DFT results

HgSnBaO2Cl2 in No. 8 by DD-r2SCANH → calculated Eg (direct) 4.412 eV
BeMgGe2P4 in No. 82 by SCAN0 → calculated Eg (direct) 2.810 eV
Mg3Sn2Te5 in C2/m by HSE → calculated Eg (direct) 1.108 eV
ordered Cd0.5Zn0.5S in No. 122 by HSE → calculated Eg (direct) 2.620 eV
Cs2Al2P2S in C2/m by HSE → calculated Eg (direct) 2.825 eV
InB4N5 in No. 44 by r²SCAN → calculated Eg (direct) 2.646 eV
ordered Si0.5Sn0.5O2 in No. 65 by HISS → calculated Eg (direct) 5.419 eV
CdCuAgSiSe4 in No. 82, uniaxially strained by +1.2% along [110] by r²SCAN → calculated Eg (direct) 0.614 eV